DFT results

1. ordered Ga$_{0.5}$Al$_{0.5}$Sb$_{0.75}$As$_{0.25}$ [Fmm2, No. 42]: DFT-PBEsol volumetric mass density 4.813 g cm⁻³, mean NN distance 2.545 angstrom, cell length a 8.524 angstrom, b 8.525 angstrom, c 12.03 angstrom, average Sb-site bond length (4 nearest neighbors) 2.652 angstrom
2. ordered BaZr$_{0.5}$Ti$_{0.5}$O$_3$ [Fm$\bar{3}$m, No. 225], (001)-plane biaxial strain: +1.5%: DFT-PBEsol volumetric mass density 6.133 g cm⁻³, mean NN distance 2.177 angstrom, shortest Ti–neighbor distance in the first coordination shell 1.955 angstrom, longest Ti bond length in the first coordination shell 2.012 angstrom, out-of-plane strain normal to (001) -0.864 %
3. Sn3N4 [P31c]: DFT (LDA) volumetric mass density 5.905 g cm⁻³, mean NN distance 2.016 angstrom, cell length a 9.044 angstrom, c 6.544 angstrom, average Sn-site bond length (4 nearest neighbors) 2.027 angstrom; vs measured: Sn3N4 (γ, spinel, Fd-3m): density 7.42 g/cm³
4. CuZnTi$_2$O$_6$ [R3, No. 146]: DFT-PBE volumetric mass density 5.043 g cm⁻³, mean NN distance 1.908 angstrom, cell length a 5.115 angstrom, c 13.98 angstrom, average Ti-site bond length (6 nearest neighbors) 2.011 angstrom
5. ordered Hg$_{0.5}$Cd$_{0.5}$Te [Ima2, No. 46]: DFT-PBE volumetric mass density 6.498 g cm⁻³, mean NN distance 2.862 angstrom, cell length a 9.366 angstrom, b 9.363 angstrom, c 13.25 angstrom
6. Ge3C [P-3m1]: DFT-PBE volumetric mass density 5.341 g cm⁻³, mean NN distance 2.156 angstrom, cell length a 3.669 angstrom, c 12.27 angstrom, average C-site bond length (4 nearest neighbors) 2.156 angstrom
7. Ti3V5C4 [P3m1]: DFT-PBE volumetric mass density 5.306 g cm⁻³, mean NN distance 2.180 angstrom, cell length a 2.950 angstrom, c 18.54 angstrom, mean first-shell distance at the V site 2.606 angstrom
8. PtPdHg$_2$ [C2/m, No. 12]: DFT-PBE volumetric mass density 15.59 g cm⁻³, mean NN distance 2.831 angstrom, cell length a 8.864 angstrom, b 3.105 angstrom, c 5.544 angstrom, angle β between the conventional lattice vectors a and c 101.1 degrees
9. CoPdSi$_4$ [R$\bar{3}$m, No. 166]: DFT-PBEsol volumetric mass density 5.480 g cm⁻³, mean NN distance 2.323 angstrom, cell length a 3.852 angstrom, c 39.30 angstrom, average Pd-site bond length (8 nearest neighbors) 2.468 angstrom
10. ordered Sc$_{0.5}$Ga$_{0.5}$N [P4/mmm, No. 123]: DFT-PBEsol volumetric mass density 5.681 g cm⁻³, mean NN distance 2.179 angstrom, cell length a 3.082 angstrom, c 4.391 angstrom, average Ga-site bond length (6 nearest neighbors) 2.185 angstrom
11. Ni$_4$AgCuSn$_2$ [P4/mmm, No. 123]: DFT-PBE volumetric mass density 9.434 g cm⁻³, mean NN distance 2.616 angstrom, shortest Ni–neighbor distance in the first coordination shell 2.589 angstrom
12. SnZnSeTe [Pm, No. 6]: DFT-PBEsol volumetric mass density 5.792 g cm⁻³, mean NN distance 2.557 angstrom, cell length a 4.257 angstrom, b 4.192 angstrom, c 6.337 angstrom, angle β between the conventional lattice vectors a and c 98.00 degrees